crystal, space group, case, theory, result
Pt2NiAg, P4/mmm, "(110) surface, 7.7 Å film", optPBE-vdW, magnetic moment 0.31 μB per atom
V3SnSe8, P-3m1, -, LDA, calculated electronic band gap 0.00 eV